r²SCAN predicts that KTlRuF6 (I-4m2) has a first-neighbor distance r(Ru–F) of 1.88 Å, a first-neighbor distance r(K–F) of 2.96 Å and a first-neighbor distance r(Tl–F) of 2.96 Å.
r2SCAN+rVV10 gives CsRb2Ag2Cl7 (I4/mmm) a first-neighbor distance r(Ag–Cl) of 2.54 Å, a first-neighbor distance r(Rb–Cl) of 3.23 Å and a first-neighbor distance r(Cs–Cl) of 3.56 Å.
r²SCAN gives Zr3Co8Al (P3m1) a smallest cobalt–cobalt separation d_min of 2.38 Å, a first-neighbor distance r(Zr–Co) of 2.78 Å and a first-neighbor distance r(Co–Al) of 2.81 Å.
r2SCAN+rVV10 predicts that Ni2AsTe2 (P63/mmc) has a smallest nickel–nickel separation d_min of 2.46 Å, a first-neighbor distance r(Ni–As) of 2.48 Å and a first-neighbor distance r(Ni–Te) of 2.52 Å.
r2SCAN+rVV10 gives TiTa2Se4S2 (P3m1) a first-neighbor distance r(Ti–S) of 2.46 Å and a first-neighbor distance r(Ta–Se) of 2.59 Å.
r2SCAN+rVV10 gives Na2MnSe2 (Ibam) a first-neighbor distance r(Mn–Se) of 2.51 Å and a first-neighbor distance r(Na–Se) of 2.89 Å.
r2SCAN+rVV10 gives NaTl3Sb2Te6 (C2/m) a first-neighbor distance r(Sb–Te) of 3.06 Å, a first-neighbor distance r(Na–Te) of 3.13 Å and a first-neighbor distance r(Tl–Te) of 3.21 Å.
r2SCAN+U gives CuZn2IrO6 (P21/c) a first-neighbor distance r(Cu–O) of 1.85 Å, a first-neighbor distance r(Ir–O) of 1.89 Å and a first-neighbor distance r(Zn–O) of 1.99 Å.
r²SCAN predicts that CaY2Zn (P4mm) has a first-neighbor distance r(Y–Zn) of 3.05 Å, a first-neighbor distance r(Ca–Zn) of 3.21 Å and a smallest yttrium–yttrium separation d_min of 3.58 Å.
r²SCAN gives MoRh5In4 (P4/mmm) a first-neighbor distance r(Mo–Rh) of 2.73 Å and a first-neighbor distance r(Rh–In) of 2.77 Å.
r2SCAN+rVV10 gives C10H8I2N2Pd (C2/c) a first-neighbor distance r(H–C) of 1.08 Å, a first-neighbor distance r(N–C) of 1.34 Å, a first-neighbor distance r(N–Pd) of 2.07 Å and a first-neighbor distance r(Pd–I) of 2.60 Å.
r²SCAN predicts that Sr4Cu (I4/m) has a first-neighbor distance r(Sr–Cu) of 3.34 Å.
r²SCAN gives AcNiGa2 (Cmmm) a smallest nickel–nickel separation d_min of 2.47 Å, a first-neighbor distance r(Ni–Ga) of 2.49 Å and a first-neighbor distance r(Ac–Ga) of 3.30 Å.
r2SCAN+U gives Sr2CrSbO6 (P21/c) a first-neighbor distance r(Sb–O) of 1.97 Å, a first-neighbor distance r(Cr–O) of 2.00 Å and a first-neighbor distance r(Sr–O) of 2.53 Å.
r2SCAN+rVV10 gives Fr2AcAgCl6 (Fm-3m) a first-neighbor distance r(Ag–Cl) of 2.70 Å, a first-neighbor distance r(Ac–Cl) of 2.84 Å and a first-neighbor distance r(Fr–Cl) of 3.92 Å.
r²SCAN gives CaRh2Al8 (Pbam) a first-neighbor distance r(Rh–Al) of 2.37 Å and a first-neighbor distance r(Ca–Al) of 3.15 Å.
r²SCAN gives Y3MnInS7 (P63) a first-neighbor distance r(In–S) of 2.40 Å, a first-neighbor distance r(Mn–S) of 2.50 Å and a first-neighbor distance r(Y–S) of 2.73 Å.
r2SCAN+U gives NiRh2O6 (P-31m) a first-neighbor distance r(Rh–O) of 1.95 Å and a first-neighbor distance r(Ni–O) of 2.05 Å.
r2SCAN+rVV10 gives RbHg2InCl8 (P-1) a first-neighbor distance r(Hg–Cl) of 2.36 Å, a first-neighbor distance r(In–Cl) of 2.44 Å and a first-neighbor distance r(Rb–Cl) of 3.18 Å.
r²SCAN gives Zr3Pt12Ga (P4/mmm) a first-neighbor distance r(Pt–Ga) of 2.78 Å, a smallest platinum–platinum separation d_min of 2.78 Å and a first-neighbor distance r(Zr–Pt) of 2.80 Å.
r²SCAN gives Zr2Ti5Co2Zn (P4/mbm) a first-neighbor distance r(Ti–Co) of 2.41 Å, a first-neighbor distance r(Ti–Zn) of 2.72 Å and a first-neighbor distance r(Zr–Co) of 2.88 Å.
r²SCAN gives Ba2HfTiS6 (Fm-3m) a first-neighbor distance r(Ti–S) of 2.41 Å, a first-neighbor distance r(Hf–S) of 2.50 Å and a first-neighbor distance r(Ba–S) of 3.47 Å.
r²SCAN predicts that Ca6GaSn2 (P-62m) has a first-neighbor distance r(Ca–Ga) of 3.11 Å and a first-neighbor distance r(Ca–Sn) of 3.24 Å.
r²SCAN predicts that Zr2Ir9Zn (P4/mmm) has a smallest iridium–iridium separation d_min of 2.70 Å, a first-neighbor distance r(Ir–Zn) of 2.70 Å and a first-neighbor distance r(Zr–Ir) of 2.79 Å.